CaLa2InO (space group P4/mmm) by HISS => near-Fermi-level density of states (DOS, window half-width ≈ 0.4 eV) 0.407 states/eV per atom
YbCu4Cd (space group F-43m), neutral antisite Yb on the Cd sublattice, 24-atom host supercell by v2-sregTM (remark: doubtful) => near-Fermi-level density of states (DOS, window half-width ≈ 0.4 eV) 0.425 states/eV per atom
Ca2Ni4AlSi3 (space group C222), Pb atom occupying a Si lattice site (4-fold site), site fraction 1/9 by PBEsol => near-Fermi-level density of states (DOS, window half-width ≈ 0.4 eV) 0.615 states/eV per atom
FeNiAs (space group P31m), neutral As-site vacancy (next to 6 Fe and 3 Ni), 27-atom host supercell by BEEF-vdW (remark: not the ground state) => near-Fermi-level density of states (DOS, window half-width ≈ 0.4 eV) 0.814 states/eV per atom, spin polarization P close to the Fermi level -36.16 %, total magnetic moment per cell 23.3 Bohr magnetons, largest atomic spin magnetic moment 2.699 Bohr magnetons
Mg3Ga (space group Pmmn), Hg atom occupying a Ga lattice site, site fraction 1/8 by r2SCAN+D3(BJ)-ATM => near-Fermi-level density of states (DOS, window half-width ≈ 0.4 eV) 0.343 states/eV per atom
Ag3CuAl2 (space group P3m1), Si atom occupying an Al lattice site (site 2 of 2), site fraction 1/8 by r2SCAN+SOC => near-Fermi-level density of states (DOS, window half-width ≈ 0.4 eV) 0.303 states/eV per atom
Zr2Pd9Al (space group P4/mmm), neutral antisite Al on the Zr sublattice, 24-atom host supercell by r2SCAN => near-Fermi-level density of states (DOS, window half-width ≈ 0.4 eV) 0.428 states/eV per atom
CoNi7Si2Ge2 (space group Pm) by LDA => near-Fermi-level density of states (DOS, window half-width ≈ 0.4 eV) 0.451 states/eV per atom
UAsSb (space group P4/nmm), neutral antisite Sb on the As sublattice, 24-atom host supercell by SOGGA11 => near-Fermi-level density of states (DOS, window half-width ≈ 0.4 eV) 1.983 states/eV per atom, spin polarization P close to the Fermi level 0.40 %, largest atomic spin magnetic moment 1.681 Bohr magnetons
AgCuGa4 (space group P4/mmm), Mg atom occupying an Ag lattice site, site fraction 1/4 by HSE12 => near-Fermi-level density of states (DOS, window half-width ≈ 0.4 eV) 0.246 states/eV per atom
MgHfAs (space group Fmmm) by BLYP => near-Fermi-level density of states (DOS, window half-width ≈ 0.4 eV) 0.395 states/eV per atom
La2Rh4CuSn3 (space group P-4m2) by PBEsol => near-Fermi-level density of states (DOS, window half-width ≈ 0.4 eV) 0.599 states/eV per atom
ScNiZn4 (space group Pmma), Hf atom occupying a Sc lattice site, site fraction 1/4 by WC => near-Fermi-level density of states (DOS, window half-width ≈ 0.4 eV) 0.472 states/eV per atom
Y4Ga3Au (space group Cm) by r2SCAN => near-Fermi-level density of states (DOS, window half-width ≈ 0.4 eV) 0.790 states/eV per atom, G_VRH 36.82 GPa, Hill Young's modulus EH 94.87 GPa, maximum zone-centre vibrational frequency of the computational cell 199.9 cm-1, Poisson's ratio (Voigt–Reuss–Hill average) 0.288, polycrystalline longitudinal elastic wave velocity vl 4.334 km/s
Ni7As2Te (space group I4/mmm), Zn atom occupying a Ni lattice site (12-fold site), with 2.86% zinc by r2SCAN => near-Fermi-level density of states (DOS, window half-width ≈ 0.4 eV) 0.698 states/eV per atom
TaCuGa2 (space group P4/mmm), Hf substituting for Ta, 1 in 8 by LDA => near-Fermi-level density of states (DOS, window half-width ≈ 0.4 eV) 0.239 states/eV per atom
Y2BiO2 (space group I4/mmm), Ga atom occupying a Bi lattice site, site fraction 1/5 by r2SCAN+SOC => near-Fermi-level density of states (DOS, window half-width ≈ 0.4 eV) 0.243 states/eV per atom
Y7Rh3 (space group P6_3mc), neutral O at an interstitial site, 40-atom host supercell by PBEsol => near-Fermi-level density of states (DOS, window half-width ≈ 0.4 eV) 1.014 states/eV per atom
Sc4SnGeSe2 (space group P2/m) by HSE06 => near-Fermi-level density of states (DOS, window half-width ≈ 0.4 eV) 0.223 states/eV per atom
Ti4CoAl3 (space group Cm) by r2SCAN-L => near-Fermi-level density of states (DOS, window half-width ≈ 0.4 eV) 0.925 states/eV per atom
WAl4 (space group P1) by vdW-DF-C09 => near-Fermi-level density of states (DOS, window half-width ≈ 0.4 eV) 0.331 states/eV per atom
Mg3PdAu5Zn3 (space group Imm2) by HSE06 => near-Fermi-level density of states (DOS, window half-width ≈ 0.4 eV) 0.230 states/eV per atom
YB (space group Cmcm), neutral B-site vacancy, 36-atom host supercell by PBEsol => near-Fermi-level density of states (DOS, window half-width ≈ 0.4 eV) 0.669 states/eV per atom
TaWSSe3 (space group Cm), vanadium atom occupying a Ta lattice site (next to 1 S and 5 Se), site fraction 1/4 by r2SCAN+D3(BJ) => near-Fermi-level density of states (DOS, window half-width ≈ 0.4 eV) 0.200 states/eV per atom, spin polarization P close to the Fermi level -4.44 %, total magnetic moment per cell 1.944 Bohr magnetons, largest atomic spin magnetic moment 1.476 Bohr magnetons
Ag5PdAl9 (space group R3) by r2SCAN => near-Fermi-level density of states (DOS, window half-width ≈ 0.4 eV) 0.248 states/eV per atom, ΔH_mix relative to Ag2Al3 (P-3m1) and Pd2Al3 (P-3m1) -12.95 meV/atom
Sc6Ge2PTe3 (space group C2/m) by HISS => near-Fermi-level density of states (DOS, window half-width ≈ 0.4 eV) 0.203 states/eV per atom
MgSc2Hf (space group P4/mmm), neutral antisite Mg on the Sc sublattice, 48-atom host supercell by HSE06 => near-Fermi-level density of states (DOS, window half-width ≈ 0.4 eV) 0.675 states/eV per atom
ordered PtSe1.8Te0.2 (space group P1) by HSE06 => near-Fermi-level density of states (DOS, window half-width ≈ 0.4 eV) 0.181 states/eV per atom
Ca2AgZn5 (space group P2_1/m), neutral Ag self-interstitial, 32-atom host supercell by r2SCAN+SOC => near-Fermi-level density of states (DOS, window half-width ≈ 0.4 eV) 0.436 states/eV per atom
LaPdBi2 (space group C2/m), Sn atom occupying a Bi lattice site (4-fold site), site fraction 1/16 by BEEF-vdW => near-Fermi-level density of states (DOS, window half-width ≈ 0.4 eV) 0.557 states/eV per atom
ZrV15C8S8 (space group P3m1) by LDA => near-Fermi-level density of states (DOS, window half-width ≈ 0.4 eV) 0.715 states/eV per atom
YFe4P12 (space group Im-3), Se substituting for P, 4.17% Se by PBEsol => near-Fermi-level density of states (DOS, window half-width ≈ 0.4 eV) 0.448 states/eV per atom